Simulation summary

compound & symmetry & case & method & remark & result \\
\hline
beta-silicon nitride & No. 176 & Hf–vacancy complex (Hf_Si–V_N), net charge 0, electron spin 1/2, host N site with 3 bonds to Si averaging 1.73 Å, symmetry close to Cs & DFT-HSE06 & - & integrated spin density summed over all Hf sites 0.27 electrons; integrated spin density summed over all N sites 0.28 electrons; integrated spin density summed over all Si sites 0.45 electrons \\
ferroelectric orthorhombic hafnium oxide & - & Mg–Ti complex (Mg_Hf–Ti_Hf), q = -1, S = 1/2, approximately C1 symmetry & DD-PBE0 on HSE06 geometries & this charge is never the stable one; the electron may be partly the host's own & integrated spin density summed over all Hf sites -0.02 electrons; integrated spin density summed over all Mg sites -0.01 electrons; integrated spin density summed over all O sites 1.03 electrons; integrated spin density summed over all Ti sites 0.00 electrons \\
monoclinic zirconia & - & Hf–Nb complex (Hf_Zr–Nb_Zr), charge state -1, total spin 1, approximate point group C1 & DD-PBE0 on HSE06 geometries & - & integrated spin density summed over all Hf sites 0.01 electrons; integrated spin density summed over all Nb sites 1.45 electrons; integrated spin density summed over all O sites 0.41 electrons; integrated spin density summed over all Zr sites 0.13 electrons \\
HfSiO4 & I41/amd & N on O's site next to Ti on Hf's site, charge 0, spin 1/2, about Cs symmetry & r²SCAN on HSE06 geometries & - & integrated spin density summed over all Hf sites -0.01 electrons; integrated spin density summed over all N sites 0.85 electrons; integrated spin density summed over all O sites 0.17 electrons; integrated spin density summed over all Si sites 0.01 electrons; integrated spin density summed over all Ti sites -0.02 electrons \\
HZO & No. 7 & Mn replacing Hf, polar orthorhombic phase, Hf/Zr in alternating (001) planes, q = -1, S = 2, approx. C1 symmetry & DD-PBE0 on HSE06 geometries & - & integrated spin density summed over all Hf sites 0.01 electrons; integrated spin density summed over all Mn sites 3.84 electrons; integrated spin density summed over all O sites 0.13 electrons; integrated spin density summed over all Zr sites 0.02 electrons \\
bixbyite indium oxide & - & Hf–Zn complex (Hf_In–Zn_In), q = +1, S = 1/2, 6-fold and 6-fold coordinated In sites with mean O–In distances of 2.19 and 2.19 Å, approximate C1 symmetry & PBEsol on HSE06 geometries & a lower, rearranged state exists & integrated spin density summed over all Hf sites 0.00 electrons; integrated spin density summed over all In sites -0.01 electrons; integrated spin density summed over all O sites 0.95 electrons; integrated spin density summed over all Zn sites 0.06 electrons \\